Q: What does r²SCAN+U+rVV10 give for NpTiCl6 (C2/m, no. 12)?
A: The m*h (∥ [10−1]) is 1.7 mₑ, the m*h (∥ [101]) is 18 mₑ and the hole effective mass along b is 31 mₑ.

Task: estimate the r²SCAN+rVV10 result for Rb2Tl2PbBr6 (C2/m, no. 12).
Answer: hole mass 2° off [101] 0.66 mₑ, hole effective mass along b 2.0 mₑ and hole mass 4° off [10−1] 10 mₑ

Q: What does r²SCAN give for CsSiB3O7 (Pna2_1, no. 33)?
A: The hole effective mass along b is 5.2 mₑ, the hole effective mass along c is 5.4 mₑ and the hole effective mass along the a axis is 9.5 mₑ.

Task: estimate the r²SCAN result for AgPtO2 (C2/m, no. 12).
Answer: effective hole mass along a direction 2° from the a axis 0.49 mₑ, hole effective mass along b 0.73 mₑ and hole eff. mass (2° from ab-plane normal) 1.4 mₑ

Task: estimate the r²SCAN+rVV10 result for C13H13N3O (Pc).
Answer: effective hole mass along a direction 7° from the a axis 11 mₑ and hole effective mass along b 30 mₑ

Task: estimate the r²SCAN+rVV10 result for Hg2GeS4 (I-42m, no. 121).
Answer: mh* (ab plane) 0.92 mₑ and hole effective mass along c 0.89 mₑ

Task: estimate the r²SCAN result for Np3CmO8 (R-3m, no. 166).
Answer: mh* (ab plane) 5.4 mₑ

Q: What does r²SCAN+U give for Na3CoO3 (P-1, no. 2)?
A: The m*h (∥ [1−11]) is 3.4 mₑ.

Q: What does r²SCAN give for Na4WO2N2 (P-1, no. 2)?
A: The hole mass 5° off [1−10] is 2.6 mₑ, the hole mass 17° off [110] is 17 mₑ and the effective mass of holes at 13° to the c-axis is 41 mₑ.

Q: What does r²SCAN+rVV10 give for BeSe (beryllium selenide) (P-3m1, no. 164)?
A: The mh* (ab plane) is 0.65 mₑ and the hole effective mass along c is 4.3 mₑ.

Q: What does r²SCAN give for Sr2ZnRhO6 (P2_1/c, no. 14)?
A: The hole eff. mass (6° from ab-plane normal) is 2.4 mₑ, the hole effective mass along b is 3.5 mₑ and the effective hole mass along a direction 6° from the a axis is 4.0 mₑ.

Task: estimate the r²SCAN+rVV10 result for FrCu2ICl2 (P2_1/m, no. 11).
Answer: effective mass of holes at 3° to the c-axis 1.8 mₑ, hole effective mass along b 3.2 mₑ and mh at 3° to the (100) plane normal 25 mₑ